Relaxed structures from a DFT study of N on O's site near the interface of amorphous HfO2 on amorphous In3GaZn2O8

They can include metastable forms and reference structures, such as a clean host or a free molecule. Learned potentials proposed many of the starting structures, and made any amorphous part.

A periodic cell (Ga10Hf40In30NO159Zn20, charge +3), relaxed in r2SCAN:
260
Lattice="11 0 0 0 11 0 0 0 26.6804" pbc="T T T"
In 1.731 9.292 0.242
O 4.36 5.789 0.336
O 5.085 0.052 0.508
Ga 0.859 4.12 0.736
O 3.47 8.3 0.738
In 9.648 1.868 0.917
O 10.539 5.436 0.911
Zn 5.066 1.914 1.063
O 0.414 7.832 1.136
O 7.018 5.342 1.419
Zn 6.925 7.427 1.417
O 7.444 9.678 1.481
O 8.871 7.368 1.61
In 9.64 9.412 1.773
O 0.616 2.647 1.909
In 4.879 9.539 1.933
O 0.727 10.255 1.901
In 1.919 0.991 1.96
O 1.962 5.084 1.984
In 3.669 6.552 2.114
Zn 7.24 0.469 2.194
In 8.9 5.282 2.312
O 9.274 0.435 2.427
O 3.595 2.201 2.427
Zn 5.908 4.15 2.394
Ga 0.745 6.484 2.397
O 6.432 2.311 2.474
O 9.18 3.225 2.737
O 5.406 7.651 2.769
O 3.164 10.46 2.942
Zn 3.039 3.843 3.276
O 2.123 7.348 3.333
O 4.62 5.052 3.465
O 5.808 10.749 3.502
O 10.534 5.917 3.663
In 1.575 9.277 3.655
Zn 4.281 0.911 3.824
Zn 7.765 2.475 3.882
In 0.046 3.421 3.934
O 10.304 9.108 3.9
O 0.777 1.308 4.25
O 7.923 5.626 4.232
In 10.016 0.175 4.422
In 5.813 6.573 4.614
In 9.275 7.387 4.631
O 8.047 0.689 4.815
O 1.887 3.979 4.802
O 7.322 8.07 4.926
In 6.664 9.935 5.216
O 3.642 1.399 5.543
O 7.065 3.104 5.629
O 9.819 3.659 5.596
O 3.898 6.955 5.682
O 1.912 9.431 5.734
Ga 8.117 4.653 5.827
In 1.653 1.048 6.176
In 2.667 5.308 6.177
O 6.346 5.493 6.334
O 4.834 9.749 6.378
O 10.681 0.046 6.457
Ga 3.407 8.538 6.471
O 9.94 7.845 6.574
In 7.709 1.403 6.753
Zn 5.513 3.586 6.838
Zn 0.304 9.17 6.845
Ga 4.415 0.477 6.954
O 7.534 10.359 7.113
O 5.736 1.616 7.536
In 10.687 3.943 7.525
O 3.865 4.276 7.501
O 8.863 5.207 7.502
O 1.056 5.538 7.48
O 2.869 0.321 7.922
O 0.904 2.214 7.884
Ga 9.144 6.974 7.94
O 9.125 2.26 7.956
Zn 6.153 6.114 8.079
O 2.902 8.094 8.205
In 10.404 0.61 8.496
O 7.498 7.464 8.706
O 0.635 9.82 8.724
O 6.312 4.189 8.856
Zn 1.626 6.701 8.922
In 7.079 9.552 8.93
Zn 2.212 1.857 9.296
In 8.071 3.357 9.396
O 10.376 7.109 9.373
In 2.81 9.777 9.471
Zn 5.642 1.35 9.552
In 4.265 4.384 9.579
O 9.107 9.929 9.562
O 5.24 10.412 9.589
O 9.938 4.229 9.833
O 5.147 6.454 9.771
O 4.048 2.345 9.891
Ga 10.742 8.887 10.043
O 7.454 1.496 10.175
O 2.608 5.55 10.259
O 10.358 1.18 10.508
O 2.269 0.365 10.698
Ga 10.014 5.859 10.736
O 1.44 8.027 10.667
In 6.792 7.005 10.891
In 8.659 0.183 11.248
O 1.649 2.884 11.156
In 3.642 7.109 11.212
O 6.902 9.093 11.197
O 3.739 9.118 11.394
In 10.616 2.984 11.62
O 7.676 4.001 11.642
O 8.677 6.789 11.556
Ga 5.314 10.064 11.569
Zn 0.776 0.338 11.876
In 3.516 1.815 11.912
O 10.6 9.514 11.864
O 4.108 3.979 12.087
O 10.972 5.188 12.141
N 8.412 3.222 12.235
In 2.088 4.65 12.193
O 5.42 0.856 12.258
O 5.404 6.646 12.527
In 1.185 8.242 12.761
In 8.926 8.469 12.923
O 10.679 1.397 13.113
O 2.547 6.554 13.11
O 8.237 10.528 13.162
Ga 5.094 4.955 13.274
O 2.458 0.87 13.475
O 5.183 9.779 13.627
O 10.573 7.373 13.748
O 1.126 3.786 13.944
O 6.333 3.906 14.042
Zn 5.78 7.959 14.044
Hf 6.193 0.466 14.233
Zn 7.992 2.931 14.158
O 7.617 7.688 14.219
Zn 3.311 10.285 14.241
Hf 10.909 5.474 14.371
Zn 9.661 0.333 14.52
O 9.206 4.396 14.501
O 2.165 8.71 14.536
Hf 1.03 1.884 14.76
O 4.259 5.303 14.932
O 7.957 1.115 15.074
O 5.059 1.855 15.234
Hf 3.061 6.987 15.307
O 0.361 10.8 15.294
O 10.378 2.332 15.732
Zn 8.208 6.687 15.678
O 4.793 7.986 15.71
O 1.422 5.865 15.76
Hf 5.63 4.005 15.97
O 9.95 5.947 16.217
O 3.092 10.586 16.191
O 6.067 10.719 16.151
O 2.354 2.221 16.252
O 7.388 3.006 16.51
O 6.711 5.593 16.485
Hf 9.32 3.863 16.573
Hf 1.282 9.682 16.699
Hf 4.192 1.067 16.927
O 7.602 7.975 17.101
Hf 7.707 1.044 17.239
O 2.346 7.826 17.164
Hf 5.783 8.944 17.217
O 4.332 3.554 17.434
O 10.72 8.315 17.373
O 0.155 4.159 17.601
Hf 0.616 6.438 17.639
O 9.363 10.784 17.553
Hf 2.081 3.354 17.891
O 9.195 2.186 18.22
O 8.628 4.784 18.237
O 5.91 1.365 18.252
Hf 7.049 6.09 18.435
Hf 8.977 8.897 18.357
O 4.45 10.037 18.45
O 1.226 10.723 18.407
O 5.277 7.474 18.505
O 7.177 10.088 18.564
O 3.325 1.845 18.68
O 2.151 5.251 18.706
O 0.894 2.205 19.124
Hf 10.444 0.651 19.173
O 5.951 4.818 19.343
Hf 5.17 3.03 19.479
Hf 10.069 3.764 19.485
O 10.679 5.942 19.505
O 8.34 7.287 19.537
Hf 3.622 8.255 19.474
O 1.506 7.811 19.744
O 9.996 9.613 19.952
Hf 2.447 0.748 20.146
Hf 5.904 10.804 20.057
O 6.781 2.428 20.495
Hf 1.528 5.855 20.634
O 4.479 1.117 20.737
O 9.79 2.016 20.675
O 8.682 4.568 20.732
O 3.625 6.647 20.677
O 2.681 9.801 20.763
O 5.032 9.129 20.884
O 0.578 0.261 20.982
O 4.244 3.75 21.148
O 0.46 4.062 21.061
Hf 9.29 6.409 21.171
Hf 0.671 9.146 21.196
O 7.278 10.713 21.441
O 2.259 1.987 21.754
O 0.101 7.055 21.87
Hf 7.474 3.496 21.971
Hf 0.262 2.19 22.098
O 8.012 7.664 22.111
Hf 4.395 5.552 22.245
O 6.411 5.229 22.385
O 2.252 5.69 22.534
Hf 3.88 9.194 22.63
Hf 4.131 2.207 22.671
Hf 8.18 9.574 22.698
O 1.944 8.629 22.828
O 10.2 9.453 22.783
O 4.188 0.088 23.121
O 8.876 5.428 23.09
O 8.906 2.651 23.249
O 6.183 2.403 23.254
O 4.797 7.429 23.271
O 4.032 4.105 23.635
O 0.594 0.716 23.714
O 0.439 3.296 23.819
Hf 7.27 6.618 23.812
Hf 1.355 6.913 23.832
O 7.269 8.677 24.295
O 8.618 10.96 24.271
Hf 9.734 4.248 24.537
O 3.218 1.883 24.568
Hf 7.523 1.743 24.675
Hf 10.513 10.286 24.686
O 6.141 0.223 24.915
O 10.938 5.949 24.905
O 3.736 9.247 24.866
O 5.756 5.84 24.996
O 2.809 6.353 25.058
O 0.586 8.539 25.239
Hf 4.137 0.169 25.265
Hf 1.184 1.937 25.258
O 8.062 3.539 25.485
O 8.41 6.294 25.513
Hf 3.873 4.362 25.608
Hf 4.493 7.426 25.598
Hf 7.289 9.928 26.083
O 10.86 0.601 26.194
O 10.618 3.168 26.198
O 9.297 9.179 26.217
O 2.188 3.541 26.285
Zn 6.786 4.733 26.29
O 5.313 3.196 26.352
Hf 10.044 7.146 26.352
O 2.4 0.352 26.513
O 6.028 8.345 26.587
O 7.923 1 26.651

A periodic cell (Ga10Hf40In30NO159Zn20, charge +1), relaxed in r2SCAN:
260
Lattice="11 0 0 0 11 0 0 0 26.6804" pbc="T T T"
O 4.367 5.763 0.33
In 1.729 9.274 0.256
O 5.076 0.037 0.505
Ga 0.853 4.108 0.738
O 3.474 8.28 0.722
In 9.636 1.861 0.935
O 10.526 5.421 0.915
Zn 5.062 1.899 1.064
O 0.409 7.818 1.134
O 7.015 5.329 1.417
Zn 6.918 7.413 1.406
O 7.427 9.671 1.473
O 8.863 7.362 1.585
In 9.62 9.406 1.786
O 0.595 2.639 1.911
In 4.87 9.526 1.932
O 0.704 10.244 1.899
In 1.891 0.98 1.961
O 1.95 5.075 1.98
In 3.656 6.531 2.098
Zn 7.225 0.451 2.226
In 8.891 5.287 2.327
O 3.572 2.191 2.403
Zn 5.91 4.14 2.401
Ga 0.736 6.477 2.4
O 9.246 0.428 2.452
O 6.421 2.299 2.485
O 9.15 3.221 2.747
O 5.391 7.633 2.743
O 3.138 10.437 2.913
Zn 3.027 3.823 3.288
O 2.12 7.352 3.305
O 4.603 5.038 3.447
O 5.787 10.736 3.504
O 10.519 5.939 3.666
In 1.548 9.271 3.671
Zn 4.252 0.887 3.799
Zn 7.742 2.468 3.923
O 10.275 9.107 3.896
In 0.001 3.419 3.954
O 7.904 5.64 4.223
O 0.7 1.32 4.258
In 9.962 0.159 4.47
In 5.781 6.591 4.603
In 9.257 7.39 4.67
O 1.852 3.978 4.788
O 8.006 0.699 4.872
O 7.299 8.095 4.861
In 6.636 9.941 5.255
O 3.514 1.399 5.457
O 7.056 3.115 5.649
O 9.809 3.728 5.616
O 3.853 6.941 5.655
O 1.864 9.348 5.729
Ga 8.086 4.677 5.835
In 1.556 1.193 6.21
In 2.594 5.324 6.179
O 6.302 5.529 6.304
O 4.753 9.753 6.297
O 10.659 0.064 6.484
Ga 3.369 8.508 6.476
O 9.896 7.922 6.588
Zn 5.46 3.612 6.796
Ga 4.281 0.463 6.857
In 7.617 1.394 6.851
Zn 0.312 9.192 6.898
O 7.483 10.332 7.143
O 5.589 1.605 7.41
O 3.775 4.238 7.451
O 8.81 5.316 7.466
O 1.003 5.605 7.479
In 10.607 4.018 7.603
O 2.778 0.359 7.886
O 0.849 2.289 7.911
O 9.103 2.32 7.932
Ga 9.099 7.065 7.968
Zn 6.222 6.132 8.078
O 2.892 8.109 8.221
In 10.316 0.598 8.514
O 6.25 4.164 8.684
O 7.461 7.542 8.733
O 0.615 9.835 8.759
Zn 1.562 6.746 8.951
In 7.074 9.706 9.06
Zn 5.444 1.306 9.429
Zn 2.108 1.915 9.365
In 7.963 3.294 9.401
O 10.337 7.147 9.388
In 4.254 4.412 9.511
In 2.798 9.819 9.474
O 7.339 1.122 9.605
O 5.043 10.367 9.592
O 9.107 9.958 9.689
O 9.905 4.289 9.785
O 5.16 6.417 9.786
O 3.982 2.4 9.897
Ga 10.701 8.922 10.094
O 2.604 5.565 10.238
O 10.384 1.191 10.473
O 2.286 0.402 10.731
Ga 9.954 5.879 10.749
O 1.419 8.006 10.662
In 6.798 7.012 10.906
O 1.588 2.906 11.174
In 3.636 7.137 11.176
O 6.763 9.083 11.184
In 8.486 0.563 11.281
O 7.514 3.644 11.35
O 3.624 9.133 11.522
In 10.542 3.01 11.617
O 8.685 6.888 11.595
Ga 5.225 10.081 11.597
Zn 0.71 0.335 11.789
In 3.558 1.854 11.94
O 10.684 9.532 11.928
N 8.448 2.653 12.004
O 4.04 4.005 12.136
O 5.465 0.865 12.223
In 2.03 4.688 12.157
O 10.925 5.227 12.165
O 5.37 6.704 12.534
In 1.262 8.303 12.781
In 8.962 8.621 12.926
O 10.794 1.376 13.127
O 2.548 6.569 13.142
O 8.131 10.626 13.09
Ga 4.985 5.038 13.29
O 2.593 0.97 13.572
Zn 8.071 3.572 13.557
O 5.201 9.819 13.649
O 10.617 7.465 13.791
O 1.138 3.875 13.974
O 6.362 4.122 13.981
Zn 5.829 7.998 14.014
O 7.676 7.811 14.245
Hf 6.331 0.415 14.253
Zn 3.363 10.334 14.314
Hf 10.966 5.591 14.412
Zn 9.719 0.567 14.613
O 9.177 4.668 14.565
O 2.206 8.748 14.612
Hf 1.107 1.955 14.714
O 4.263 5.307 15.001
O 5.198 1.934 15.167
O 8.021 0.549 15.411
Hf 3.119 7.01 15.351
O 0.437 10.9 15.381
O 10.349 2.388 15.624
Zn 8.282 6.699 15.628
O 4.868 7.973 15.702
O 1.475 5.923 15.819
Hf 5.745 3.951 15.913
O 5.8 10.716 16.149
O 2.4 2.305 16.235
O 10.028 6 16.317
O 3.088 10.669 16.265
O 7.467 2.9 16.447
Hf 9.309 3.873 16.527
O 6.854 5.529 16.464
Hf 1.33 9.734 16.709
Hf 4.291 1.146 16.857
O 7.647 7.956 17.114
Hf 5.825 8.938 17.214
Hf 7.801 0.996 17.346
O 2.468 7.843 17.262
O 4.461 3.483 17.404
O 10.795 8.323 17.412
O 0.182 4.115 17.599
Hf 0.661 6.446 17.676
O 9.48 10.739 17.678
Hf 2.098 3.332 17.909
O 9.274 2.148 18.246
O 5.933 1.323 18.28
O 8.652 4.711 18.26
Hf 7.087 6.062 18.41
Hf 9.04 8.857 18.365
O 5.306 7.42 18.471
O 4.494 9.945 18.517
O 7.224 10.084 18.523
O 1.288 10.695 18.485
O 3.363 1.833 18.676
O 2.197 5.215 18.732
Hf 10.502 0.61 19.24
O 0.931 2.176 19.153
O 5.981 4.805 19.339
Hf 3.62 8.192 19.401
Hf 5.215 3.004 19.461
Hf 10.102 3.725 19.47
O 10.706 5.898 19.523
O 8.371 7.24 19.537
O 1.506 7.756 19.752
O 10.019 9.537 20.018
Hf 5.912 10.74 20.042
Hf 2.502 0.698 20.123
O 6.831 2.433 20.491
O 4.527 1.077 20.738
O 9.834 1.983 20.713
Hf 1.555 5.811 20.65
O 3.644 6.618 20.678
O 8.739 4.531 20.758
O 2.725 9.739 20.756
O 5.089 9.076 20.909
O 0.638 0.216 21.025
O 4.283 3.717 21.146
O 0.506 4.028 21.071
Hf 9.317 6.379 21.169
Hf 0.709 9.104 21.207
O 7.335 10.685 21.396
O 2.307 1.953 21.741
O 0.124 7.015 21.896
Hf 7.498 3.487 21.976
Hf 0.323 2.169 22.098
O 8.041 7.643 22.109
Hf 4.418 5.521 22.229
O 6.433 5.218 22.379
O 2.28 5.663 22.55
Hf 3.915 9.159 22.602
Hf 4.159 2.178 22.663
Hf 8.216 9.557 22.675
O 1.974 8.592 22.837
O 10.232 9.425 22.808
O 4.202 0.058 23.117
O 8.882 5.412 23.104
O 6.203 2.383 23.253
O 8.912 2.639 23.272
O 4.821 7.394 23.281
O 4.053 4.078 23.631
O 0.618 0.696 23.733
O 0.455 3.275 23.825
Hf 7.275 6.613 23.806
Hf 1.364 6.89 23.833
O 7.282 8.676 24.275
O 8.628 10.95 24.261
Hf 9.744 4.226 24.539
O 3.231 1.863 24.568
Hf 7.535 1.732 24.68
Hf 10.52 10.273 24.696
O 6.145 0.213 24.917
O 10.944 5.93 24.914
O 3.754 9.22 24.86
O 5.768 5.812 24.994
O 2.815 6.324 25.064
O 0.592 8.524 25.245
Hf 4.139 0.141 25.258
Hf 1.192 1.918 25.273
O 8.074 3.527 25.502
O 8.406 6.299 25.511
Hf 3.88 4.336 25.6
Hf 4.499 7.401 25.586
Hf 7.293 9.915 26.073
O 10.856 0.595 26.207
O 10.621 3.153 26.201
O 9.3 9.175 26.219
O 5.322 3.174 26.348
O 2.194 3.525 26.293
Zn 6.789 4.718 26.291
Hf 10.042 7.136 26.353
O 2.395 0.33 26.507
O 7.93 0.984 26.648
O 6.039 8.324 26.564

A periodic cell (Ga10Hf40In30NO159Zn20, charge +3, net moment 2 μB), relaxed in r2SCAN:
260
Lattice="11 0 0 0 11 0 0 0 26.6804" pbc="T T T"
In 1.733 9.297 0.244
O 4.364 5.794 0.335
O 5.088 0.06 0.501
Ga 0.861 4.129 0.734
O 3.473 8.304 0.729
In 9.648 1.878 0.916
O 10.539 5.443 0.911
Zn 5.066 1.921 1.056
O 0.417 7.837 1.132
O 7.018 5.351 1.417
Zn 6.923 7.433 1.415
O 7.443 9.687 1.479
O 8.871 7.377 1.599
In 9.635 9.42 1.774
In 1.913 0.996 1.944
O 0.612 2.653 1.905
In 4.877 9.543 1.923
O 0.717 10.262 1.895
O 1.96 5.091 1.986
In 3.666 6.556 2.111
Zn 7.237 0.476 2.198
In 8.898 5.294 2.313
O 9.267 0.444 2.429
O 3.586 2.212 2.408
Zn 5.907 4.157 2.385
Ga 0.743 6.492 2.398
O 6.424 2.316 2.477
O 9.17 3.234 2.728
O 5.402 7.656 2.766
O 3.154 10.463 2.92
Zn 3.035 3.846 3.28
O 2.122 7.361 3.324
O 4.617 5.053 3.459
O 5.796 10.754 3.493
O 10.529 5.931 3.663
In 1.566 9.287 3.652
Zn 4.269 0.917 3.796
Zn 7.761 2.485 3.884
In 0.033 3.423 3.924
O 10.293 9.112 3.899
O 7.916 5.631 4.231
O 0.74 1.317 4.253
In 9.992 0.173 4.43
In 5.804 6.574 4.612
In 9.271 7.392 4.646
O 8.025 0.691 4.815
O 1.87 3.982 4.798
O 7.315 8.072 4.92
In 6.647 9.931 5.207
O 3.578 1.403 5.492
O 7.06 3.11 5.631
O 9.804 3.672 5.581
O 3.88 6.938 5.675
O 1.893 9.414 5.729
Ga 8.106 4.662 5.83
In 1.605 1.079 6.181
In 2.64 5.304 6.185
O 6.339 5.503 6.335
O 4.801 9.743 6.335
O 10.658 0.045 6.469
Ga 3.386 8.52 6.461
O 9.935 7.85 6.59
In 7.676 1.394 6.758
Zn 5.496 3.595 6.815
Ga 4.354 0.467 6.88
Zn 0.302 9.175 6.856
O 7.513 10.349 7.105
O 5.675 1.601 7.463
In 10.648 3.939 7.514
O 3.843 4.261 7.491
O 8.861 5.221 7.502
O 1.036 5.52 7.504
O 2.838 0.338 7.899
O 0.865 2.221 7.902
O 9.122 2.267 7.928
Ga 9.135 6.985 7.959
Zn 6.186 6.114 8.087
O 2.886 8.087 8.199
In 10.368 0.593 8.513
O 7.492 7.494 8.72
O 0.629 9.821 8.737
O 6.3 4.166 8.822
Zn 1.61 6.694 8.938
In 7.064 9.616 8.948
Zn 2.181 1.867 9.299
In 7.987 3.217 9.4
O 10.353 7.074 9.405
Zn 5.509 1.278 9.455
In 2.81 9.781 9.458
In 4.269 4.386 9.56
O 9.122 9.898 9.594
O 5.112 10.343 9.573
O 5.163 6.446 9.777
O 7.385 1.213 9.857
O 4.018 2.353 9.888
O 9.786 4.182 9.95
Ga 10.742 8.869 10.055
O 2.621 5.545 10.261
O 10.278 1.211 10.522
O 1.436 7.998 10.648
O 2.25 0.368 10.694
Ga 9.96 5.839 10.776
In 6.803 7.057 10.884
In 8.57 0.2 11.24
O 1.64 2.891 11.154
In 3.66 7.107 11.203
O 6.864 9.148 11.17
O 3.676 9.115 11.469
O 7.516 3.588 11.587
O 8.666 6.817 11.6
Ga 5.261 10.068 11.575
In 10.613 2.987 11.654
Zn 0.739 0.33 11.843
In 3.515 1.824 11.91
O 10.653 9.518 11.883
O 4.122 3.983 12.091
O 5.434 0.862 12.236
N 8.251 2.797 12.202
In 2.098 4.654 12.189
O 10.95 5.141 12.158
O 5.427 6.666 12.528
In 1.249 8.266 12.749
In 8.991 8.483 12.96
O 10.732 1.428 13.116
O 2.564 6.551 13.113
O 8.266 10.526 13.161
Ga 5.118 4.966 13.263
O 2.506 0.894 13.496
O 5.207 9.794 13.63
O 10.635 7.373 13.738
O 1.171 3.804 13.961
O 6.384 3.937 14.024
Zn 5.82 7.974 14.044
Hf 6.218 0.482 14.224
Zn 8.04 2.986 14.234
O 7.659 7.727 14.248
Zn 3.338 10.295 14.246
Hf 10.953 5.487 14.392
Zn 9.696 0.36 14.509
O 9.248 4.425 14.527
O 2.197 8.717 14.549
Hf 1.077 1.899 14.768
O 4.296 5.312 14.927
O 7.987 1.12 15.059
O 5.099 1.882 15.229
Hf 3.096 6.999 15.314
O 0.394 10.816 15.285
O 10.412 2.345 15.731
Zn 8.243 6.69 15.687
O 4.828 7.997 15.709
O 1.467 5.877 15.788
Hf 5.659 4.023 15.962
O 6.091 10.737 16.142
O 9.998 5.976 16.242
O 3.122 10.61 16.194
O 2.396 2.246 16.26
O 7.438 3.027 16.474
O 6.736 5.607 16.489
Hf 9.372 3.889 16.589
Hf 1.314 9.7 16.695
Hf 4.227 1.089 16.925
O 7.628 7.985 17.107
Hf 7.743 1.061 17.229
O 2.392 7.851 17.18
Hf 5.813 8.961 17.216
O 4.373 3.577 17.436
O 10.756 8.34 17.373
O 9.393 10.8 17.546
O 0.191 4.172 17.616
Hf 0.653 6.466 17.658
Hf 2.114 3.373 17.902
O 5.949 1.392 18.24
O 9.223 2.201 18.22
O 8.648 4.796 18.242
Hf 7.072 6.108 18.439
Hf 9.005 8.913 18.353
O 4.481 10.058 18.446
O 1.255 10.739 18.403
O 5.3 7.491 18.503
O 7.207 10.107 18.556
O 3.361 1.862 18.679
O 2.186 5.267 18.72
O 0.928 2.214 19.128
Hf 10.473 0.665 19.171
O 5.976 4.842 19.358
Hf 5.201 3.048 19.482
Hf 10.093 3.776 19.495
O 10.7 5.951 19.511
O 8.367 7.304 19.538
Hf 3.637 8.267 19.46
O 1.516 7.817 19.734
O 10.019 9.631 19.947
Hf 2.474 0.759 20.14
Hf 5.928 10.815 20.053
O 6.808 2.446 20.497
Hf 1.547 5.867 20.641
O 4.507 1.129 20.735
O 9.819 2.025 20.675
O 8.705 4.579 20.736
O 3.64 6.673 20.682
O 2.701 9.807 20.752
O 5.055 9.145 20.878
O 0.606 0.27 20.979
O 4.261 3.763 21.145
O 0.485 4.072 21.064
Hf 9.307 6.422 21.175
Hf 0.69 9.158 21.193
O 7.303 10.727 21.436
O 2.282 1.996 21.75
O 0.117 7.067 21.873
Hf 7.491 3.514 21.977
Hf 0.288 2.197 22.099
O 8.026 7.675 22.111
Hf 4.41 5.564 22.244
O 6.424 5.242 22.386
O 2.269 5.704 22.537
Hf 3.899 9.201 22.621
Hf 4.149 2.219 22.67
Hf 8.195 9.586 22.696
O 1.961 8.64 22.822
O 10.215 9.466 22.779
O 4.198 0.097 23.115
O 8.885 5.438 23.09
O 6.197 2.416 23.252
O 8.919 2.663 23.251
O 4.818 7.439 23.269
O 4.046 4.116 23.633
O 0.609 0.726 23.712
O 0.453 3.306 23.817
Hf 7.277 6.632 23.811
Hf 1.365 6.928 23.833
O 7.28 8.69 24.293
O 8.63 10.972 24.268
Hf 9.745 4.257 24.537
O 3.231 1.895 24.567
Hf 7.533 1.752 24.674
Hf 10.524 10.298 24.686
O 6.149 0.233 24.91
O 10.947 5.96 24.903
O 3.749 9.253 24.857
O 5.764 5.848 24.995
O 2.818 6.362 25.056
O 0.595 8.55 25.235
Hf 4.144 0.175 25.259
Hf 1.193 1.948 25.258
O 8.072 3.548 25.485
O 8.415 6.302 25.51
Hf 3.88 4.368 25.606
Hf 4.5 7.433 25.595
Hf 7.295 9.938 26.081
O 10.865 0.615 26.191
O 10.625 3.177 26.194
O 9.304 9.191 26.215
O 5.323 3.205 26.349
O 2.196 3.55 26.287
Zn 6.795 4.742 26.286
Hf 10.047 7.156 26.351
O 2.402 0.355 26.504
O 7.928 1.008 26.647
O 6.033 8.354 26.584
